Relaxed structures from a DFT study of interstitial Ti at the perfect 60° dislocation in Si (Fd-3m)

They can include metastable forms and reference structures, such as a clean host or a free molecule. Learned potentials proposed many of the starting structures, and made any amorphous part.

The defect in the dipole's cell (Si576Ti, charge +1, net moment 1 μB), relaxed in r2SCAN:
577
Lattice="18.2425 -18.9558 -1.0481 21.6862 18.9558 0.6063 0 0 15.3992" pbc="T T T"
Si 23.815 -0.403 -0.187
Si 25.96 0.442 -0.181
Si 17.617 -2.76 -0.064
Si 19.831 -16.201 0.011
Si 22.113 -15.405 0.023
Si 20.039 -6.721 0.048
Si 22.249 -5.926 0.046
Si 15.47 -3.596 0.005
Si 22.075 -3.562 -0.038
Si 28.892 -3.374 0.045
Si 24.278 -2.74 -0.008
Si 15.528 -15.399 0.068
Si 15.655 -13.057 0.137
Si 22.271 -13.039 0.071
Si 24.542 -12.28 0.11
Si 17.857 -12.237 0.088
Si 17.892 -9.882 0.106
Si 24.578 -9.889 0.105
Si 20.1 -9.082 0.08
Si 13.496 -6.832 0.145
Si 26.804 -6.681 0.115
Si 15.637 -5.949 0.086
Si 11.297 -3.18 0.142
Si 13.539 -9.149 0.176
Si 26.828 -9.095 0.162
Si 29.033 -5.79 0.158
Si 11.34 -9.878 0.344
Si 10.893 -0.932 0.33
Si 31.819 -2.523 0.411
Si 9.127 -6.144 0.481
Si 38.815 -0.424 0.518
Si 32.394 -0.251 0.475
Si 34.621 0.483 0.511
Si 6.913 -6.787 0.603
Si 9.143 -3.858 0.587
Si 35.004 2.793 0.739
Si 4.996 -2.748 0.756
Si 30.787 3.856 0.928
Si 33.028 6.773 0.885
Si 5.441 -0.412 0.969
Si 7.714 0.31 1.037
Si 1.161 0.412 0.976
Si 30.81 6.141 1.01
Si 8.403 2.62 1.132
Si 28.598 9.862 1.14
Si 29.076 0.883 1.19
Si 28.644 3.137 1.344
Si 10.842 3.292 1.34
Si 10.841 5.745 1.294
Si 26.444 6.798 1.327
Si 13.085 9.065 1.312
Si 26.402 9.121 1.301
Si 24.306 13.064 1.349
Si 17.675 5.915 1.432
Si 24.297 5.932 1.392
Si 13.093 6.638 1.357
Si 19.887 6.71 1.43
Si 19.837 9.074 1.401
Si 15.342 9.864 1.374
Si 22.049 9.876 1.376
Si 22.099 12.235 1.396
Si 15.395 12.259 1.375
Si 17.671 13.022 1.415
Si 24.465 15.416 1.419
Si 15.62 2.728 1.493
Si 22.306 2.748 1.539
Si 17.828 3.549 1.513
Si 24.458 3.579 1.473
Si 17.86 15.388 1.478
Si 20.14 16.189 1.482
Si 13.972 -0.455 1.673
Si 20.532 -0.412 1.723
Si 16.11 0.391 1.661
Si 22.71 0.406 1.732
Si 27.185 -0.308 1.756
Si 18.771 -15.397 1.949
Si 18.741 -3.568 1.878
Si 25.511 -3.507 1.945
Si 14.371 -2.806 1.925
Si 20.922 -2.76 1.868
Si 16.537 -16.232 1.975
Si 18.933 -13.036 2.004
Si 21.17 -12.238 1.997
Si 21.214 -9.871 2.006
Si 16.795 -9.095 2.037
Si 23.45 -9.084 2.021
Si 16.732 -6.742 2.012
Si 23.406 -6.705 1.983
Si 18.915 -5.927 1.966
Si 25.638 -5.891 2.019
Si 12.362 -3.907 2.046
Si 27.744 -2.629 1.974
Si 14.583 -12.256 2.071
Si 14.612 -9.92 2.097
Si 27.967 -9.921 2.106
Si 30.208 -6.605 2.119
Si 12.433 -6.189 2.123
Si 32.509 -5.88 2.238
Si 10.236 -9.162 2.307
Si 32.704 -3.499 2.344
Si 31.216 0.712 2.272
Si 10.228 -6.862 2.367
Si 35.029 -2.756 2.367
Si 35.527 -0.419 2.447
Si 8.125 -2.952 2.547
Si 37.793 0.386 2.462
Si 5.866 -5.967 2.552
Si 5.941 -3.64 2.649
Si 33.973 3.627 2.681
Si 10.846 -0.898 2.775
Si 31.77 2.941 2.774
Si 34.062 5.955 2.781
Si 2.201 -0.4 2.902
Si 4.487 0.404 2.939
Si 8.569 -0.67 2.958
Si 4.959 2.741 2.995
Si 29.715 6.832 2.984
Si 29.697 9.133 3.04
Si 7.303 3.465 3.06
Si 7.419 5.856 3.092
Si 27.553 6.039 3.239
Si 9.708 6.6 3.195
Si 11.954 9.912 3.211
Si 25.313 9.925 3.222
Si 12.149 2.627 3.32
Si 14.284 5.881 3.303
Si 16.519 6.695 3.343
Si 23.191 6.725 3.316
Si 16.482 9.075 3.309
Si 23.138 9.079 3.293
Si 18.722 9.86 3.326
Si 18.777 12.229 3.338
Si 25.348 12.253 3.257
Si 21.019 13.028 3.333
Si 25.555 2.791 3.416
Si 14.394 3.498 3.382
Si 21.173 3.559 3.445
Si 27.644 3.713 3.37
Si 21.007 5.917 3.361
Si 21.205 15.388 3.396
Si 23.446 16.218 3.375
Si 12.688 0.308 3.501
Si 18.99 2.751 3.459
Si 17.217 -0.421 3.627
Si 19.38 0.404 3.619
Si 23.918 -0.394 3.678
Si 26.087 0.482 3.681
Si 22.088 -3.557 3.813
Si 17.625 -2.764 3.794
Si 24.299 -2.743 3.835
Si 19.833 -16.196 3.864
Si 15.478 -15.427 3.906
Si 22.112 -15.394 3.873
Si 22.274 -13.029 3.92
Si 17.844 -12.25 3.937
Si 20.097 -9.085 3.929
Si 20.041 -6.721 3.895
Si 15.636 -5.954 3.941
Si 22.252 -5.923 3.894
Si 15.481 -3.6 3.851
Si 11.219 -2.999 3.855
Si 15.635 -13.074 3.975
Si 24.546 -12.266 3.958
Si 17.886 -9.89 3.955
Si 24.589 -9.874 3.954
Si 26.844 -9.075 4.012
Si 13.509 -6.871 4.05
Si 26.83 -6.651 3.965
Si 29.081 -5.761 4.025
Si 29.075 -3.316 3.959
Si 13.543 -9.18 4.055
Si 11.337 -9.901 4.2
Si 31.504 -2.633 4.201
Si 32.085 -0.304 4.217
Si 9.136 -6.097 4.319
Si 34.423 0.416 4.333
Si 6.923 -6.758 4.447
Si 9.136 -3.799 4.411
Si 38.823 -0.428 4.374
Si 5.021 -2.751 4.623
Si 34.937 2.74 4.569
Si 33.017 6.748 4.741
Si 1.148 0.419 4.822
Si 30.806 3.786 4.776
Si 5.542 -0.425 4.861
Si 30.805 6.084 4.866
Si 7.885 0.289 4.976
Si 8.436 2.626 4.993
Si 28.6 9.889 4.988
Si 10.847 5.751 5.148
Si 26.426 6.851 5.129
Si 26.396 9.162 5.126
Si 10.858 3.3 5.199
Si 24.296 5.941 5.237
Si 13.095 6.643 5.207
Si 13.084 9.071 5.159
Si 15.342 9.865 5.224
Si 22.05 9.876 5.227
Si 22.101 12.236 5.249
Si 15.39 12.258 5.222
Si 24.313 13.057 5.21
Si 15.609 2.729 5.34
Si 28.722 2.977 5.32
Si 24.445 3.587 5.326
Si 17.672 5.912 5.283
Si 19.886 6.708 5.283
Si 19.837 9.073 5.253
Si 17.668 13.02 5.264
Si 17.864 15.385 5.33
Si 24.481 15.413 5.285
Si 20.141 16.187 5.333
Si 22.298 2.754 5.383
Si 17.824 3.545 5.363
Si 13.84 -0.5 5.495
Si 16.005 0.381 5.494
Si 22.708 0.411 5.545
Si 20.544 -0.412 5.553
Si 18.748 -3.571 5.731
Si 20.928 -2.76 5.715
Si 27.243 -0.323 5.674
Si 16.516 -16.231 5.815
Si 18.758 -15.401 5.797
Si 21.167 -12.241 5.848
Si 23.407 -6.706 5.832
Si 18.922 -5.929 5.816
Si 12.287 -3.738 5.808
Si 25.528 -3.51 5.786
Si 14.371 -2.809 5.761
Si 27.777 -2.641 5.842
Si 18.927 -13.041 5.853
Si 14.596 -12.274 5.925
Si 21.213 -9.873 5.855
Si 16.798 -9.095 5.887
Si 23.451 -9.086 5.87
Si 16.74 -6.74 5.862
Si 12.384 -6.063 5.938
Si 25.641 -5.892 5.869
Si 14.628 -9.949 5.956
Si 27.971 -9.915 5.957
Si 30.224 -6.61 5.979
Si 10.239 -9.144 6.147
Si 32.513 -5.869 6.09
Si 32.643 -3.479 6.132
Si 10.219 -6.842 6.207
Si 34.993 -2.752 6.195
Si 31.375 0.655 6.224
Si 35.476 -0.418 6.254
Si 37.763 0.387 6.29
Si 5.884 -5.962 6.409
Si 8.19 -2.951 6.42
Si 29.094 0.874 6.397
Si 5.988 -3.631 6.513
Si 34.005 3.626 6.538
Si 31.82 2.935 6.638
Si 34.076 5.952 6.633
Si 2.178 -0.396 6.733
Si 4.446 0.416 6.749
Si 4.958 2.748 6.837
Si 29.71 6.845 6.818
Si 8.774 -0.727 6.915
Si 7.303 3.48 6.901
Si 7.42 5.867 6.937
Si 29.702 9.145 6.879
Si 9.708 6.607 7.044
Si 27.575 3.888 7.127
Si 27.505 6.17 7.056
Si 23.143 9.083 7.145
Si 11.959 9.91 7.067
Si 25.329 9.904 7.086
Si 25.366 12.241 7.116
Si 12.152 2.596 7.179
Si 14.391 3.489 7.235
Si 14.28 5.875 7.155
Si 21.013 5.917 7.212
Si 16.515 6.692 7.194
Si 23.198 6.73 7.167
Si 16.478 9.072 7.158
Si 18.717 9.859 7.176
Si 18.77 12.227 7.188
Si 21.012 13.025 7.182
Si 21.195 15.385 7.246
Si 23.431 16.221 7.219
Si 18.991 2.751 7.309
Si 25.559 2.794 7.25
Si 21.176 3.557 7.297
Si 17.213 -0.416 7.441
Si 12.752 0.282 7.424
Si 19.389 0.404 7.448
Si 23.814 -0.401 7.512
Si 25.953 0.444 7.498
Si 17.61 -2.759 7.631
Si 19.828 -16.201 7.711
Si 22.113 -15.403 7.722
Si 20.04 -6.723 7.747
Si 22.251 -5.926 7.743
Si 15.465 -3.597 7.703
Si 22.092 -3.561 7.658
Si 24.301 -2.739 7.673
Si 15.49 -15.43 7.767
Si 15.639 -13.08 7.835
Si 22.275 -13.034 7.77
Si 24.548 -12.271 7.81
Si 17.844 -12.249 7.788
Si 17.887 -9.89 7.805
Si 24.59 -9.876 7.805
Si 20.097 -9.086 7.779
Si 13.495 -6.833 7.844
Si 26.834 -6.649 7.815
Si 15.635 -5.949 7.784
Si 29.08 -3.305 7.836
Si 11.298 -3.18 7.841
Si 13.538 -9.151 7.874
Si 26.846 -9.075 7.863
Si 29.086 -5.757 7.88
Si 11.34 -9.88 8.042
Si 10.895 -0.931 8.03
Si 31.523 -2.628 8.05
Si 32.236 -0.328 8.143
Si 9.127 -6.142 8.182
Si 38.801 -0.424 8.217
Si 34.51 0.401 8.217
Si 6.914 -6.787 8.305
Si 9.144 -3.857 8.287
Si 34.957 2.734 8.428
Si 5 -2.748 8.455
Si 30.799 3.836 8.597
Si 33.026 6.77 8.58
Si 5.444 -0.413 8.668
Si 7.717 0.311 8.736
Si 1.153 0.411 8.676
Si 30.814 6.123 8.703
Si 29.042 0.909 8.842
Si 8.405 2.62 8.832
Si 28.597 9.862 8.842
Si 28.643 3.157 9.029
Si 10.844 3.292 9.04
Si 10.841 5.746 8.993
Si 26.439 6.809 9.035
Si 13.084 9.065 9.012
Si 26.4 9.129 9.008
Si 24.306 13.062 9.049
Si 17.674 5.916 9.131
Si 24.294 5.937 9.092
Si 13.093 6.638 9.057
Si 19.887 6.711 9.129
Si 19.836 9.074 9.1
Si 15.341 9.865 9.075
Si 22.049 9.875 9.075
Si 22.099 12.234 9.095
Si 15.389 12.26 9.072
Si 17.665 13.023 9.116
Si 24.471 15.413 9.118
Si 15.619 2.729 9.192
Si 22.304 2.75 9.237
Si 17.827 3.55 9.212
Si 24.454 3.586 9.167
Si 17.835 15.391 9.168
Si 20.125 16.189 9.18
Si 13.973 -0.455 9.372
Si 20.528 -0.41 9.42
Si 27.175 -0.287 9.447
Si 16.11 0.391 9.359
Si 22.705 0.409 9.426
Si 20.911 -2.76 9.55
Si 18.764 -15.398 9.647
Si 18.733 -3.569 9.569
Si 25.52 -3.502 9.633
Si 14.37 -2.806 9.624
Si 16.527 -16.234 9.672
Si 18.931 -13.038 9.702
Si 21.169 -12.238 9.695
Si 21.215 -9.871 9.703
Si 16.792 -9.098 9.735
Si 23.452 -9.082 9.719
Si 16.729 -6.745 9.709
Si 23.409 -6.702 9.679
Si 18.911 -5.929 9.662
Si 25.643 -5.886 9.715
Si 12.361 -3.908 9.746
Si 27.758 -2.598 9.691
Si 14.578 -12.261 9.767
Si 14.609 -9.925 9.795
Si 27.97 -9.921 9.807
Si 30.217 -6.616 9.832
Si 12.432 -6.191 9.822
Si 10.235 -9.164 10.005
Si 32.51 -5.89 9.951
Si 32.648 -3.505 9.965
Si 31.166 0.703 9.96
Si 10.228 -6.864 10.067
Si 34.999 -2.755 10.06
Si 35.502 -0.424 10.142
Si 8.127 -2.952 10.247
Si 37.777 0.386 10.161
Si 5.866 -5.967 10.252
Si 5.943 -3.64 10.349
Si 33.966 3.615 10.368
Si 10.848 -0.899 10.475
Si 31.767 2.924 10.459
Si 34.059 5.945 10.474
Si 2.205 -0.4 10.596
Si 4.49 0.404 10.635
Si 8.571 -0.67 10.658
Si 4.961 2.742 10.693
Si 29.717 6.821 10.676
Si 29.698 9.126 10.738
Si 7.305 3.465 10.758
Si 7.421 5.856 10.791
Si 27.553 6.038 10.943
Si 9.708 6.599 10.895
Si 11.957 9.904 10.919
Si 25.311 9.928 10.927
Si 12.149 2.626 11.02
Si 14.285 5.88 11.003
Si 16.519 6.695 11.044
Si 23.189 6.726 11.017
Si 16.481 9.076 11.009
Si 23.137 9.08 10.994
Si 18.721 9.86 11.026
Si 18.775 12.228 11.037
Si 25.347 12.255 10.96
Si 21.018 13.027 11.031
Si 25.549 2.801 11.111
Si 14.395 3.497 11.082
Si 21.171 3.559 11.144
Si 27.646 3.707 11.061
Si 21.005 5.918 11.061
Si 21.208 15.387 11.085
Si 23.449 16.217 11.069
Si 12.689 0.307 11.201
Si 18.988 2.75 11.158
Si 17.215 -0.422 11.327
Si 19.378 0.403 11.319
Si 23.907 -0.388 11.375
Si 26.077 0.495 11.368
Si 15.479 -3.602 11.549
Si 22.059 -3.56 11.493
Si 17.624 -2.766 11.49
Si 24.259 -2.741 11.498
Si 19.834 -16.195 11.558
Si 15.478 -15.426 11.606
Si 22.114 -15.394 11.569
Si 22.274 -13.029 11.618
Si 17.843 -12.251 11.635
Si 20.095 -9.087 11.626
Si 20.035 -6.723 11.591
Si 15.634 -5.957 11.64
Si 22.245 -5.925 11.586
Si 11.22 -2.999 11.556
Si 15.633 -13.073 11.673
Si 24.546 -12.268 11.656
Si 17.884 -9.891 11.653
Si 24.586 -9.876 11.652
Si 26.842 -9.08 11.712
Si 13.507 -6.875 11.748
Si 26.822 -6.656 11.663
Si 29.074 -5.772 11.734
Si 29.01 -3.327 11.688
Si 13.54 -9.185 11.753
Si 11.333 -9.908 11.897
Si 31.561 -2.669 11.907
Si 32.077 -0.285 11.909
Si 9.136 -6.098 12.019
Si 34.433 0.423 12.048
Si 6.923 -6.76 12.146
Si 9.136 -3.799 12.112
Si 38.832 -0.429 12.06
Si 5.021 -2.75 12.322
Si 34.932 2.749 12.266
Si 33.013 6.738 12.435
Si 1.154 0.419 12.513
Si 30.806 3.767 12.46
Si 5.543 -0.425 12.559
Si 30.799 6.073 12.564
Si 7.885 0.289 12.675
Si 8.437 2.626 12.692
Si 28.6 9.887 12.685
Si 10.847 5.749 12.848
Si 26.428 6.845 12.831
Si 26.397 9.159 12.829
Si 10.858 3.299 12.898
Si 24.295 5.942 12.938
Si 13.097 6.638 12.908
Si 13.087 9.063 12.862
Si 15.342 9.864 12.927
Si 22.05 9.876 12.927
Si 22.101 12.236 12.948
Si 15.392 12.26 12.932
Si 24.312 13.059 12.91
Si 15.609 2.727 13.04
Si 28.731 2.938 13.005
Si 24.443 3.588 13.026
Si 17.672 5.911 12.983
Si 19.885 6.707 12.983
Si 19.837 9.072 12.952
Si 17.671 13.019 12.966
Si 17.87 15.384 13.008
Si 24.48 15.414 12.982
Si 20.147 16.187 13.019
Si 22.296 2.755 13.083
Si 17.824 3.543 13.063
Si 13.84 -0.502 13.195
Si 16.006 0.379 13.195
Si 22.705 0.412 13.247
Si 20.541 -0.412 13.254
Si 18.745 -3.571 13.429
Si 20.924 -2.76 13.411
Si 27.214 -0.329 13.366
Si 16.53 -16.223 13.512
Si 18.768 -15.398 13.493
Si 21.168 -12.242 13.546
Si 23.391 -6.713 13.527
Si 18.922 -5.929 13.515
Si 12.289 -3.74 13.509
Si 25.4 -3.533 13.457
Si 14.373 -2.81 13.462
Si 27.608 -2.68 13.507
Si 18.93 -13.038 13.551
Si 14.598 -12.272 13.624
Si 21.209 -9.874 13.553
Si 16.799 -9.094 13.586
Si 23.446 -9.092 13.569
Si 16.739 -6.74 13.56
Si 12.384 -6.065 13.638
Si 25.624 -5.908 13.564
Si 14.627 -9.947 13.655
Si 27.97 -9.918 13.657
Si 30.221 -6.612 13.682
Si 10.238 -9.149 13.846
Si 32.515 -5.864 13.8
Si 32.762 -3.477 13.836
Si 10.219 -6.845 13.905
Si 35.066 -2.735 13.892
Si 31.427 0.709 13.939
Ti 30.301 -1.761 13.972
Si 35.523 -0.4 13.95
Si 37.798 0.394 13.983
Si 5.883 -5.961 14.107
Si 8.188 -2.951 14.12
Si 5.986 -3.631 14.213
Si 29.095 0.834 14.162
Si 34.017 3.635 14.242
Si 34.073 5.962 14.333
Si 2.179 -0.396 14.429
Si 4.447 0.416 14.446
Si 31.812 2.998 14.361
Si 4.957 2.747 14.535
Si 29.709 6.841 14.516
Si 8.772 -0.727 14.615
Si 7.303 3.479 14.599
Si 7.418 5.866 14.636
Si 29.7 9.143 14.576
Si 27.513 6.141 14.748
Si 9.708 6.605 14.743
Si 27.588 3.848 14.825
Si 23.143 9.082 14.845
Si 11.961 9.907 14.765
Si 25.328 9.905 14.785
Si 25.365 12.243 14.815
Si 12.151 2.595 14.879
Si 25.556 2.788 14.948
Si 14.391 3.486 14.935
Si 14.281 5.872 14.856
Si 21.013 5.916 14.912
Si 16.515 6.689 14.894
Si 23.198 6.729 14.868
Si 16.48 9.07 14.859
Si 18.718 9.858 14.876
Si 18.775 12.225 14.888
Si 21.014 13.025 14.881
Si 21.195 15.385 14.94
Si 23.429 16.223 14.915
Si 18.992 2.75 15.009
Si 21.176 3.556 14.999
Si 17.214 -0.417 15.143
Si 12.751 0.28 15.124
Si 19.39 0.402 15.15
